First-principles data

ZrNbTi2Ge2Si6 [C2] by PET-OMat-S (machine-learned potential) → arithmetic mean of the Voigt and Reuss shear moduli 96.41 GPa, E_VRH 232.7 GPa, isotropic Poisson ratio (VRH) 0.207, polycrystalline longitudinal elastic wave velocity vl 7.004 km s⁻¹, transverse wave speed cT in a polycrystalline solid 4.258 km s⁻¹, ΘD (elastic) 562.4 K